{"formula": "pristine Mo(110)", "case": "reaction [C4H9S]* + Ru(EtCp)2 → EtCp* + [C4H9S]Ru(EtCp) (Ru(EtCp)2 = bis(ethylcyclopentadienyl)ruthenium) at a full inhibitor layer of butanethiol (bound by BuSH → C4H9S* + ½ H2; 5.9 per nm²), less one molecule per cell,, 1.54 nm² supercell", "xc": "optB88-vdW//r2SCAN+rVV10", "remark": "not checked against measurements; a structure isn't fully relaxed; from a constrained structure, not a true saddle", "saddle-point energy relative to the isolated reactants [eV]": 4.45, "ETS − EIS, with the adsorbed state as initial state (IS) [eV]": 5.32}
{"formula": "WS2 (2H polytype, P63/mmc) containing 3.7×10²⁰ Ta atoms per cm³ on 2% of its W lattice sites", "case": "layered crystal in bulk form, neutral dopant superlattice, r2SCAN+rVV10 cell parameters of the undoped host, SOC excluded", "xc": "LAK on r2SCAN+rVV10 geometries", "remark": "not checked against measurements", "energy of the conduction valley at 0.25 of the way from K to H relative to the band edge (undoped host) [eV]": 0.163, "change on doping in the energy of the conduction valley at 0.25 of the way from K to H relative to the band edge [eV]": 0.007}
{"formula": "bulk solid phase of ZrF4", "sg": "C2/c", "case": "etch reaction ZrF4(s) + 2 HI(g) → ZrF2I2(g) + 2 HF(g)", "xc": "HSE06-D3(BJ)//r2SCAN+rVV10", "remark": "only r2SCAN+rVV10 has a lab check's verdict", "ΔE_rxn per atom removed (overall reaction) [eV]": 2.73}
{"formula": "α-quartz SiO2", "sg": "P3221, trigonal", "case": "(V_Si–V_O) defect complex, charge -1, spin 1/2, about C1 symmetry, nucleus: O with 2 Si at 1.60 to 1.65 Å, 5.05 Å from the atom with the most spin", "xc": "HSE06", "local p-channel spin population (PAW-sphere projection) [electrons]": 0.016}
{"formula": "ScNiSn", "sg": "Pnma, orthorhombic", "case": "after r2SCAN structural relaxation, unit cell with b < a < c", "xc": "r2SCAN + spin-orbit coupling", "areal ballistic conductance for transport normal to the (111) plane [×10¹⁵ S/m²]": 0.452}
{"formula": "gas-phase reaction ReF5 → ReF4 + F", "xc": "CCSD(T)//PBE0-D3(BJ)", "bond dissociation enthalpy, ΔH_298 [kJ/mol]": 379.4}
{"formula": "bare Co(0001)", "case": "MoO2Cl2 adsorbed on a full inhibitor layer of 3-hexyne (bound by hexyne → C6H9* + ½ H2; 3.4 per nm²), 1.47 nm² cell", "xc": "r2SCAN+rVV10", "closest approach of the molecule's O to any surface Co atom [angstrom]": 1.97, "closest approach of the molecule's Mo to any surface Co atom [angstrom]": 2.40, "z-position of the precursor Mo relative to the top heavy atom of the undisturbed layer [angstrom]": -2.2, "net Bader charge of the adsorbed molecule [e]": -1.31}
{"formula": "gas-phase reaction Te(iPr)2 + NH3 → Te(iPr)(NH2) + C3H8", "xc": "transition-state theory on CCSD(T)//PBE0-D3(BJ)", "remark": "not checked against measurements; the barrier from the reactants' complex may be much higher", "log10 of the rate per molecule in s⁻¹ at a co-reactant partial pressure of 100 Pa and 200 °C": -25.4, "log10 of the rate per molecule in s⁻¹ at a co-reactant partial pressure of 100 Pa and 300 °C": -20.5, "log10 of the rate per molecule in s⁻¹ at a co-reactant partial pressure of 100 Pa and 400 °C": -17.0}
{"formula": "step NH* + O* → OH* + N* on the (111) facet of Rh", "xc": "harmonic transition-state theory on optB88-vdW//rev-vdW-DF2", "remark": "the same calculation in rev-vdW-DF2 missed its lab check on barriers", "log10 of the forward rate constant in s⁻¹ at 200 °C, per site at unit coverages": -2.4, "log10 of the forward rate constant in s⁻¹ at 300 °C, per site at unit coverages": 0.3, "log10 of the forward rate constant in s⁻¹ at 400 °C, per site at unit coverages": 2.3, "log10(k_rev/s⁻¹) at 300 °C, per site at unit coverages": 3.2}
{"formula": "amorphous In-Ga-Zn-O (In:Ga:Zn = 3:1:1)", "case": "In atom (bonded to 5 O; 2.64 Å from the defect) at interstitial H (charge +1; as a hydroxyl; nearest metals Zn at 2.4 Å, Zn at 2.4 Å, In at 2.6 Å, Zn at 2.8 Å and Zn at 2.9 Å)", "xc": "r2SCAN", "remark": "such values missed their lab check, which had only other elements; a learned potential made the glass", "indium-115 quadrupolar coupling C_Q [MHz]": -149, "EFG asymmetry parameter η": 0.60}
{"formula": "one O atom replacing one Si atom 6.1 Å under the Si-terminated (111) face of CoSi2", "case": "O moves off-site on relaxation", "xc": "r2SCAN+rVV10 on rescaled rev-vdW-DF2 geometries", "remark": "the same calculation in rev-vdW-DF2 missed its lab check on pure metals; the thin clean slab is slightly more stable with its upper planes slid; in this small cell a structure with slid planes lies lower", "E_sub (O from H2O(g) − H2(g), Si to Si(s)) [eV]": 3.11}
{"formula": "the W vacancy on Si-terminated W5Si3-type W5Si3(110)", "case": "ideal cut", "xc": "PBEsol", "remark": "the same calculation in r2SCAN missed its lab check on pure metals' adatoms; its lowest form is Si vacancy plus Si on W's site; may not be converged with the cell's size; another, rearranged cut of this plane is lower", "diffusion barrier Em along [001] [eV]": 4.35, "effective diffusion barrier along [001], formation energy plus migration barrier, stoichiometric crystal at 300 °C [eV]": 6.09, "E‡ for migration parallel to [001], relative to the unreconstructed defect configuration [eV]": 4.21}